Simulation summary

SnSiGe$_{2}$ in R3m, no. 160, +0.5% equibiaxial strain in (10$\bar{1}$0) by DFT (PBEsol) → volume 24.9 Å³/atom